First-principles data

r2SCAN meta-GGA run on AlInO3 [#155] finished: theoretical min. direct gap = 3.55 eV
HSE06 hybrid DFT run on Ba4Mo3S7 [Fm-3m] finished: theoretical min. direct gap = 1.70 eV, theoretical electronic band gap E_g with SOC included = 1.70 eV
HSE06 hybrid DFT run on TiSnO3 [P21/c] finished: theoretical min. direct gap = 2.56 eV, density ρ = 5.07 g/cm3
HSE06 hybrid DFT run on RbCr3O5 [P21/m] finished: theoretical min. direct gap = 4.19 eV
HSEsol run on BeCuP [#216] finished: theoretical min. direct gap = 2.27 eV, density ρ = 4.60 g/cm3, formation energy ΔE_cp relative to the most competing phases = 72 meV per atom
r2SCAN+U run on VMgCuO4 [#63] finished: theoretical min. direct gap = 1.55 eV
r2SCAN+U run on Pt3Co2O8 [#166] finished: theoretical min. direct gap = 0.69 eV
HSE06 hybrid DFT run on In2Si2O5 [#225] finished: theoretical min. direct gap = 2.53 eV, theoretical electronic band gap E_g with SOC included = 2.52 eV
HSE06 hybrid DFT run on ZnCd2Te3 [#9] finished: theoretical min. direct gap = 1.76 eV
HSE06 hybrid DFT run on Nd16C2O23 [#1] (remark: 4f levels left out) finished: theoretical min. direct gap = 4.52 eV
HSE06 hybrid DFT run on SnBaO2 [#15] finished: theoretical min. direct gap = 2.80 eV, theoretical electronic band gap E_g with SOC included = 2.73 eV
HSE06 hybrid DFT run on GdSeI [#59] finished: theoretical min. direct gap = 3.11 eV
HSE06 hybrid DFT run on SrGeN2 [#122] finished: theoretical min. direct gap = 3.91 eV, theoretical electronic band gap E_g with SOC included = 3.91 eV
HSE06 hybrid DFT run on Mg2SnO4 [P4122] finished: theoretical min. direct gap = 4.90 eV, theoretical electronic band gap E_g with SOC included = 4.79 eV
HSE06 hybrid DFT run on Sr4As2O [#139] finished: theoretical min. direct gap = 1.91 eV
HSE06 hybrid DFT run on BaAs2 [#14] finished: theoretical min. direct gap = 1.03 eV